Calculated properties

At the one-shot HSE06 on r²SCAN+rVV10 orbitals and geometries level, a (100)-cut slab of θ-Al2O3 (C2/m) with 6 cationic layers and vacuum on both sides (indexed on a 11.8 × 2.9 × 5.6 Å cell, 2×1 cell, with 2 NH3 taken up on each face per 33 Å² cell) (remark: not checked against measurements; some molecules are loosely bound and turn easily; sensitive to the arrangement of H; the k-mesh can miss a band edge) shows an average ionization potential of the two surfaces of 5.88 eV, an EA (average of both surfaces) of 0.89 eV and a calculated E_gap (counting any surface states) of 5.0 eV.
According to PBE0-D3(BJ)//ωB97X-D3(BJ), the gas-phase dissociative ionization e⁻ + LaF3 → LaF2 + F⁺ + 2 e⁻ (remark: not checked against measurements) has a thermodynamic threshold energy at 0 K of 23.94 eV.